Computed values

r2SCAN run on CsKNa₂Te₂ in P3̄m1 finished: mean electron mass = 0.25 electron masses
HSEsol run on D022 NbAl₃, Zn_Nb center, substituted fraction x = 1/9 finished: density of states within about 0.4 eV of the Fermi level = 0.153 states/eV per atom
PBEsol run on Heusler TiCo₂Al (110) surface, 8.1 Å thick layer finished: density of states within about 0.2 eV of the Fermi level = 0.706 states/eV per atom, largest spin moment on one atom = 0.000 μB
HISS run on Mn3FeNi12 in Cmmm, neutral Fe-on-Mn antisite (site 2 of 2), 32-atom cell finished: density of states within about 0.4 eV of the Fermi level = 0.181 states/eV per atom, spin polarisation near the Fermi level = -2.28 %, net spin moment of the cell = 46.02 μB, largest spin moment on one atom = 4.014 μB
PBEsol run on Sr₂Sn₂Bi (110) surface in Cmmm, 13.1 Å thick layer finished: surface energy = 0.6 J/m²
PBEsol run on MnRu₁₅Si₈ in Cm finished: density of states within about 0.4 eV of the Fermi level = 0.783 states/eV per atom, spin polarisation near the Fermi level = -0.52 %, largest spin moment on one atom = 2.384 μB
SCAN+rVV10 run on Y₈PtP₃Te₄ in R3̄m, Cl_Te center (site 1 of 2), 25% Cl substitution finished: density of states within about 0.4 eV of the Fermi level = 0.539 states/eV per atom
HSE06 run on ZrS₃ in P2₁/m, Ni_Zr center, substituted fraction x = 1/8 (remark: doubtful: it includes the strain energy of another functional's geometry) finished: substitution energy = 6.2 eV
PET-OMAD-S (machine-learned potential) run on Sc₃GeTe₂ in Fddd finished: volume = 23 Å³ per atom
HSE06 run on SnSi7C2 in Cm, neutral Si vacancy (site 6 of 7), 30-atom cell, from the pure elements (remark: doubtful: it includes the strain energy of another functional's geometry) finished: defect formation energy = 2.9 eV
AM05 run on Cu₄In₃Sn in Pmm2, In_Sn (q = 0) center, 32-atom host supercell finished: density of states within about 0.4 eV of the Fermi level = 0.316 states/eV per atom
r2SCAN+rVV10 run on TiAl in Pmma, Mo_Ti center (next to 6 Al and 6 Ti), substituted fraction x = 1/16 finished: substitution energy = 0.1 eV
HSE06 run on RhSn2, (101) film, about 11 Å thick, with Pb for the outermost Sn finished: work function = 4.1 eV
PET-OMat-S+D3(BJ) (machine-learned potential) run on Pt₂I₃Br₂Cl in P1 finished: transverse speed of sound in a polycrystal = 1.235 km/s, elastic Debye temperature = 132.6 K
r2SCAN run on Au₇Ag₅ in C2/m, Zn_Ag center (next to 5 Ag and 7 Au), substituted fraction x = 1/15 finished: lattice constant a = 12.42 Å, lattice constant b = 4.152 Å, lattice constant c = 9.044 Å, mean distance from the doped site to its 12 nearest neighbours = 2.871 Å, change in volume per atom = -0.546 %
r2SCAN run on YAl₄Sn in F4̄3m, Y_Sn (q = 0) center, 48-atom supercell, elemental reference states finished: defect formation energy = -2.6 eV